Simulation summary

Calculations on AlPdTi (P-62m, hexagonal) with r2SCAN yield a formation enthalpy of -0.7 eV atom⁻¹.
With BLYP, we obtain for Li2TaBiO6 (R3) (remark: doubtful: it includes the strain energy of another functional's geometry) a formation enthalpy of -2.0 eV atom⁻¹.